Simulation summary

When the CoSi2(001)/Pca2_1-Hf0.5Zr0.5O2(001)/CoSi2(001) junction in short circuit with Si termination of both electrodes (8 cation planes thick, ordered alloy, fluorite-type CoSi2 strained to fit the film, abrupt single-domain model, polarization counted from cubic fluorite, with 1/2 H added for each outermost cation at its top interface, polarized toward the top interface, at the interface that the polarization points toward) is calculated with r2SCAN+rVV10 (remark: not checked against measurements; the electrode is strained by up to 5.1%), the density of atomic contacts across the interface between film-side H and electrode-side Si is 3.8 per nm², the minimum d(H–Si) across the interface (film H, electrode Si) is 1.59 Å, the ⟨d⟩ of H(film)–Si(electrode) contacts is 1.59 Å, the density of atomic contacts across the interface between film-side O and electrode-side Si is 7.6 per nm², the minimum d(O–Si) across the interface (film O, electrode Si) is 1.74 Å and the ⟨d⟩ of O(film)–Si(electrode) contacts is 1.74 Å.